Simulation summary

* elementary step RuO3* → RuO2* + O* on N-covered Ru(0001) with 5.9 preadsorbed N atoms per nm², surface cell area 1.02 nm²: optB88-vdW//rev-vdW-DF2 (remark: the same calculation in rev-vdW-DF2 missed its lab check on clean surfaces' barriers; any barrier to entering the layer is left out) energy of the transition state relative to the gas-phase reactant -3.31 eV
* elementary step MoOCl4* + * → MoCl4* + O* on Mo(111): rev-vdW-DF2 (remark: this method missed its lab check; it probably has a faster way to split; only an estimate, as no saddle converged; a reactant or product has no intact minimum) energy of the transition state relative to the gas-phase reactant -6.18 eV
* C2H2* dissociation to CHC* + H* on CH3C/Rh(111) with 4.0 CH3C species/nm², surface cell area 1.01 nm²: RPBE//rev-vdW-DF2 (remark: any barrier to entering the layer is left out) energy of the transition state relative to the gas-phase reactant -0.74 eV